{"compound": "the reaction RuCl(CO)3* → Ru(CO)3* + Cl* on Ru/Si-terminated CsCl-type RuSi(110)", "method": "harmonic transition-state theory on r2SCAN+rVV10//rev-vdW-DF2", "remark": "the same calculation in rev-vdW-DF2 missed its lab check on barriers", "log10 of the forward rate constant in s⁻¹ at 200 °C": 6.6, "log10 of the forward rate constant in s⁻¹ at 300 °C": 7.8, "log10 of the forward rate constant in s⁻¹ at 400 °C": 8.7, "base-10 logarithm of the per-site reverse rate constant in s⁻¹ at 300 °C and unit coverages": 7.8}
{"compound": "a shorted capacitor of tetragonal (P4mm) PbTiO3 (001) between V(001) electrodes", "system": "16 cation planes thick, ending in TiO2 below and PbO above, bcc V strained to fit the film, abrupt single-domain model, at the bottom electrode", "method": "PBEsol with a finer k-mesh on r2SCAN+rVV10 geometries", "remark": "the same calculation in r2SCAN+rVV10 missed its lab check; the electrode is strained by up to 7.9%; carriers spilled into the film in r2SCAN+rVV10, so barriers and fields reflect a pinned band edge, not the interface; sensitive to the k-mesh; includes any change in the interface's bonding", "Δφ_Bn on switching P from pointing toward the electrode to pointing away from it [eV]": 0.36}
{"compound": "Sr₄In₂N", "space_group": "I4₁/amd, tetragonal", "system": "r²SCAN geometry", "method": "LAK + Boltzmann transport with a constant mean free path", "remark": "not checked against measurements", "relative resistivity change in a transverse magnetic field (orbital effect, averaged over three axes, B times mean free path of 100 T nm) [%]": 3.7, "relative resistivity change in a transverse magnetic field (orbital effect, averaged over three axes, B times mean free path of 1000 T nm) [%]": 100, "orbital contribution to the longitudinal magnetoresistance at Bλ = 100 T nm, averaged over x, y and z [%]": 0.78, "orbital contribution to the longitudinal magnetoresistance at Bλ = 1000 T nm, averaged over x, y and z [%]": 6.4}
{"compound": "bare W(110) slab", "system": "reaction AlCl3 → AlCl2* + Cl* at a full inhibitor layer of (dimethylamino)trimethylsilane (bound by SiMe3(NMe2) → SiC5H14N* + ½ H2; 2.0 per nm²), 1.48 nm² surface unit cell, gas-phase pressure of 10 Pa", "method": "transition-state theory on r2SCAN+rVV10", "remark": "not checked against measurements; from a constrained structure, not a true saddle; other bonds change too; the inhibitors move aside, over an unknown barrier; the top may be a constrained point on the way into the layer; with estimated vibrations", "base-10 logarithm of the per-site net rate in s⁻¹ at 150 °C, assuming no competing reactions": 3.4, "base-10 logarithm of the per-site net rate in s⁻¹ at 250 °C, assuming no competing reactions": 4.2, "base-10 logarithm of the per-site net rate in s⁻¹ at 350 °C, assuming no competing reactions": 4.1}
{"compound": "ordered Hf₀.₅Zr₀.₅O₂", "space_group": "P2₁, monoclinic", "system": "indium on the zirconium site (InZr), alloy with ordered site occupancies", "method": "r2SCAN with HSE06 band edges + a polaron self-interaction correction", "remark": "a charge may not be stable; this method missed its lab check on levels", "ZPL energy for electron capture by the 0 charge state [eV]": 4.86, "relaxation energy E_rel (electron capture, initial charge 0) [eV]": 1.07, "mean energy of the phonons coupled to electron capture by a center of charge 0 [meV]": 50, "S (Huang–Rhys, lower bound) for e⁻ capture at q = 0": 21.4, "classical barrier for nonradiative electron capture in the 0 charge state [eV]": 3.38, "photoluminescence linewidth at 300 K for recombination of a conduction-band electron with the defect in charge state 0 [eV]": 0.63}
{"compound": "aniline adsorbed on bare RuO2(110)", "system": "molecular adsorption, coverage 0.85 nm⁻²", "method": "r2SCAN+rVV10", "remark": "the slab's magnetism is unchecked; the slab's magnetism is probably much exaggerated", "net charge of the adsorbed species by Bader partitioning [e]": 0.30, "Δφ upon adsorption [eV]": -1.00, "absolute net spin population of the adsorbate from Hirshfeld analysis [Bohr magnetons]": 0.02}
{"compound": "N_O defect in a-In-Ga-O (In/Ga = 1/1)", "system": "O site originally coordinated by Ga (1.83 Å) and two In (2.09 and 2.10 Å)", "method": "HSE06 (relaxed in HSE06)", "remark": "a learned potential made the glass; not checked against measurements, and a related check on crystals missed; one site in one model", "reaction energy for filling the oxygen vacancy with ½N₂ (charge state +2 → -1, Fermi level at the CBM, negative if favorable) [eV]": 0.85}
{"compound": "reaction TaFCl₂(g) + e⁻ → TaCl₂⁺(g) + F(g) + 2e⁻", "method": "PBE0-D3(BJ)//ωB97X-D3(BJ)", "remark": "not checked against measurements; a ground state's spin is unsure", "thermochemical reaction threshold ΔE(0 K) [eV]": 14.00}